LiRhSe2 in P-3m1, Rh_i (q = 0) defect, 36 atoms/cell
functional: DFT (r2SCAN)
maximum displacement of a host atom from its unrelaxed position: 0.339 Å

Ir3RhIn4(100) surface in I4/mmm, 9.1 Å thick
functional: DFT (PBEsol)
surface formation energy: 1.23 J m-2

La4RuGa2 in P1
functional: optB88-vdW
electronic density of states near the Fermi level (within about 0.4 eV): 0.843 states/eV per atom

Hf2Pt3Ni3 in P63/mmc, Y_Hf defect (site 2 of 2), 1 in every 12 substituted
functional: DFT (r2SCAN)
lattice constant a: 5.527 Å
length of lattice vector c: 8.866 Å
average distance from the impurity site to the 12 nearest atoms: 2.802 Å
change in average atomic volume: 0.654 %

TiVS3 in P21/m, Se substituting for S (4-fold site), 1 in 18
functional: r²SCAN+SOC
electronic density of states near the Fermi level (within about 0.4 eV): 0.639 states/eV per atom

WMoGe2Si2(110) surface in P4/mmm, 9.2 Å thick
functional: r²SCAN+SOC
electronic density of states near the Fermi level (within about 0.2 eV): 0.506 states/eV per atom

Ba2RuIrGa6 in Fm-3m, Ni_Ru defect, 1 in every 4 substituted
functional: DFT-LDA
remark: doubtful: it includes the strain energy of another functional's geometry
ΔE_sub: 0.42 eV

Hf3Nb3TiC7 in Cm
functional: DFT (r2SCAN)
lattice constant a: 5.551 Å
lattice parameter b: 3.205 Å
length of lattice vector c: 18.36 Å